Calculated properties

At the DFT-r2SCAN level, Ca1 Pd2 Zn2 (P4/mbm) shows a DOS within ~0.4 eV of EF of 0.323 states/eV per atom. According to DFT-r2SCAN, Ag3 Cu4 (Fmmm) (remark: doubtful) has a DOS within ~0.4 eV of EF of 0.297 states/eV per atom. According to OFR2, Fe3 N1 Pt1 (Pm-3m) has a DOS within ~0.4 eV of EF of 0.801 states/eV per atom, a spin polarization P close to the Fermi level of -65.09 % and a maximum atom-resolved spin moment of 2.604 Bohr magnetons. According to HSEsol, B2 rhodium aluminide has a DOS within ~0.4 eV of EF of 0.195 states/eV per atom. According to DFT-r2SCAN, the neutral Ir_Si defect (next to 3 Ir) in Ca3 Ir2 Si4 (C2/m) (27 atoms/cell) has a DOS within ~0.4 eV of EF of 0.432 states/eV per atom. According to DFT-HSE06, the neutral V_Ge defect (10-fold site) in Ge4 La1 Ni6 (P-6m2) (33 atoms/cell) has a DOS within ~0.4 eV of EF of 0.436 states/eV per atom. According to DFT-r2SCAN, the neutral V_Pt defect (12-fold site) in B2 Ba2 Ca1 Pt7 (C2/m) (36 atoms/cell) has a DOS within ~0.4 eV of EF of 0.251 states/eV per atom. At the DFT-HSE06 level, Al3 Ca3 Sn2 Zn1 (P31m) shows a DOS within ~0.4 eV of EF of 0.273 states/eV per atom. According to DFT-PBEsol, Au1 Fe4 Ta1 (F-43m) has a DOS within ~0.4 eV of EF of 0.797 states/eV per atom, a spin polarization P close to the Fermi level of -17.04 % and a maximum atom-resolved spin moment of 1.667 Bohr magnetons. At the v2-sregTM level, the S_N defect (site 2 of 6) in C1 Hf4 N6 Ti3 (R3m) (16.7% S-doped) shows a DOS within ~0.4 eV of EF of 0.380 states/eV per atom. At the DFT-PBEsol level, Ag1 Al4 Cu1 (P3m1) shows a DOS within ~0.4 eV of EF of 0.323 states/eV per atom. According to DFT (LDA), the neutral V_La defect in Ca1 Cu4 La2 Si4 (Immm) (33 atoms/cell) has a DOS within ~0.4 eV of EF of 0.469 states/eV per atom.